formula & symmetry & functional & formation energy per atom [eV/atom] \\
\hline
Ti2WNbRu4 & Pmmm, No. 47 & PET-MAD-S 1.6 (machine-learned potential) & -0.43 \\